First-principles data

Within PBEsol on HSE06 geometries, N(i)–Sc(Al) in w-AlN (charge +1, spin 1, about Cs symmetry, nucleus: Al with 4 N at 1.86 to 1.94 Å, 4.41 Å from the atom with the most spin) is found to have a ²⁷Al quadrupolar coupling constant of -4.33 MHz and a Voronoi atomic spin population ρ of 0.004 electrons.
Ca(Al)–C(Al) in alpha-Al2O3 [R-3c] (charge -1, spin 1/2, about C1 symmetry, nucleus: Al with 6 O at 1.80 to 2.10 Å, 3.16 Å from the atom with the most spin) was studied in PBEsol on HSE06 geometries, where its ²⁷Al quadrupolar coupling constant equals 5.22 MHz and its Voronoi atomic spin population ρ equals 0.009 electrons.